DFT results

We ran r²SCAN+rVV10 on a surface Si atom (bonded to 3 N, and to Xe of the adsorbate; 0.4 Å below the adsorbate-free surface's top heavy atom) beside reacted XeF2 (split into Xe (on Si) and 2 × F (on Si)) on pristine (0001) facet of β-phase Si₃N₄ (adsorbed at an areal density of 0.67/nm²) (remark: the surface is metastable, as it has a lower form; other products may be lower) and found that its shortest bond length Si-N is 1.61 Å, its longest bond length Si-N is 1.76 Å and its bond length Si-Xe (to the adsorbate) is 2.86 Å.
We ran r²SCAN with a full core hole on an O atom (neighbours Ga at 1.83 Å (which has 4 O), Ga at 1.93 Å (5 O), Ga at 1.99 Å (5 O); 2.71 Å from the defect) at an O vacancy (charge +2; the missing O was bonded to 1 In and 2 Ga; nearest metals In at 2.0 Å, Ga at 2.7 Å, Ga at 3.0 Å, Ga at 3.2 Å and Ga at 3.7 Å) in amorphous InGaZnO4 of low density (4.75 g/cm³) (1 eV broadening, energy scale calibrated to ZnO's measured peak) (remark: not checked against measurements; a learned potential made the glass; includes a lasting rearrangement of the glass) and found that its peak cross-section of the O K-edge absorption (1st of 4 peaks) is 1.27 Mb, its peak cross-section of the O K-edge absorption (2nd of 4 peaks) is 0.74 Mb, its peak cross-section of the O K-edge absorption (3rd of 4 peaks) is 0.73 Mb and its peak cross-section of the O K-edge absorption (4th of 4 peaks) is 0.42 Mb.
When Au at an interstitial site (Auᵢ) in zircon-type HfSiO₄ (ground-state configuration along the migration path) is calculated with DFT (PBEsol) (remark: a rival form or path lies close; not checked against measurements), the lowest principal value of the elastic dipole (positive if it expands the crystal) (charge -1, Fermi level at the valence band top) is 14.4 eV, the middle principal value of the elastic dipole (positive if it expands the crystal) (charge -1, Fermi level at the valence band top) is 20.5 eV and the highest principal value of the elastic dipole (positive if it expands the crystal) (charge -1, Fermi level at the valence band top) is 23.7 eV.
We ran PBEsol (partly with r²SCAN force constants) + T-matrix and Boltzmann transport on Fe at an interstitial site (Feᵢ) in cubic BAs (defect conc. 1E20/cm3, q = +1, 3 unpaired e⁻, excl. free-carrier scattering) (remark: the same calculation in r2SCAN missed its lab check on dopants that give free carriers; leaves out scattering by the defect's spin or reorientation; rough, as its electronic state depends on the k-points; sensitive to a small gap between the defect's levels) and found that its lattice thermal conductivity at 200 K is 192 W/(m K), its lattice thermal conductivity at 400 K is 107 W/(m K) and its lattice thermal conductivity at 600 K is 82.6 W/(m K).
We ran optB88-vdW//rev-vdW-DF2 on SiH₃CH₃* → CH₃* + SiH₃* on the Co/Si-terminated CoSi(100) surface with 20.5 preadsorbed Co atoms/nm² (surface cell area 1.17 nm²) (remark: not checked against measurements; a pose with a barely broken bond is lower; an adsorbed state may be short-lived; it may split as it lands) and found that its reaction energy (each species adsorbed separately) is -0.34 eV.
When the band of the symmetric Co-C stretch of CH bonded to two C and Co (one mode per cell) at the reacting site after the step CoCp(CO)2 → Co(C5H5)(CO)* + CO* on bare Ru(0001) (1.0 nm² cell) is calculated with r²SCAN+rVV10 (remark: not checked against measurements; the product may have lower forms), the infrared intensity (per cell, field normal to the surface) is 1.1 km/mol.
When a regular Ge-Ge bond with added H near the interface of GeO2 on Ge(001) (model 2) (0.0 Å into the Ge from interface 1) is calculated with HSE06 hybrid DFT (remark: one site in one model; not checked against measurements), the binding energy (positive if bound) relative to a free H atom (charge 0 before and after) is 0.89 eV.
When the ligand transfer F* + SiCl3(CH3) → Cl* + SiFCl2(CH3), which hands Cl to a top Li atom (originally bonded to 5 F) on LiF(100) (1.18 nm² cell) is calculated with rev-vdW-DF2//r²SCAN+rVV10 (remark: not checked against measurements), the adsorption energy before reaction (negative if bound) is -0.30 eV, the reaction energy (from the separated reactants to the adsorbed products, before desorption) is 0.59 eV and the reaction energy (from the separated reactants to the separated products, in the surface's lowest form found) is -0.10 eV.
We ran RPBE//rev-vdW-DF2 on the reaction Co(tmeda)Cl2* → Co(CH3N(CH2)CH2CH2N(CH3)CH3)Cl2* + H* on Si-terminated CoSi2(111) precovered with 2.7 N(CH3)2 per nm² (1.49 nm² cell, tmeda: tetramethylethylenediamine) (remark: the clean surface was searched harder than the layer; it binds differently on the clean surface; further bonds break past the saddle) and found that its energy of the transition state less that on the clean surface, both relative to the gas is 2.30 eV.
When the reaction Ti(CH3)Cl3* → TiCl3* + CH3* on Al-terminated Al3Ti(110) precovered with 5.7 C2H5 per nm² (1.4 nm² cell) is calculated with harmonic transition-state theory on RPBE//rev-vdW-DF2 (remark: an adsorbed state may be short-lived; the program warned about an electronic state; the layer rearranges into a higher form than its reference, and a lower one may exist; a lower path may have been missed; only an estimate, as no saddle converged; may be too fast, as any rise to the separated fragments isn't counted; the reactant is unbound in this method, so this means little), the log10 of the forward rate constant in s⁻¹ (200 °C) is -19.2, the log10 of the forward rate constant in s⁻¹ (300 °C) is -13.7 and the log10 of the forward rate constant in s⁻¹ (400 °C) is -9.8.
When an O atom (bonded to 3 Ga; 2.95 Å from the defect) at an O vacancy with one H 2.6 Å away (charge -1; as H on metal; the missing O was bonded to 1 In and 2 Ga; the metals nearest to the vacant site are Ga at 1.4 Å, In at 1.9 Å, Ga at 2.1 Å, Zn at 3.1 Å and Ga at 3.4 Å) in amorphous In-Ga-Zn oxide (In:Ga:Zn = 1:4:1) is calculated with r2SCAN meta-GGA (remark: not checked against measurements; a learned potential made the glass; metals trap two of the electrons, and in HSE06 such forms are almost never as stable as charge +1; without the cell's charged background, about 0.2 eV higher per unit of positive charge; with the core hole its sign may differ), the initial-state O 1s binding-energy shift (relative to its element's mean in the defect-free film) is -0.06 eV and the initial-state O 1s binding-energy shift (relative to the same atom without the defect) is -0.03 eV.
We ran r²SCAN+rVV10 on the reaction B(CH3)3(g) → B(CH3)2* + CH3* (dissociative adsorption; B(CH3)2 goes to the Si rest atom and CH3 to the Si adatom) at an adatom and the nearest rest atom (bare Si and bare Si) on clean Si(111)-(2×2) adatom reconstruction (1.54 nm² surface cell) and found that its zero-point correction to the activation barrier (from the adsorbed state) is -0.04 eV, its zero-point correction to the transition-state energy (relative to the separated reactants) is -0.04 eV, its zero-point correction to the adsorption energy before reaction is 0.00 eV and its zero-point correction to the reaction energy (from the separated reactants to the product) is 0.02 eV.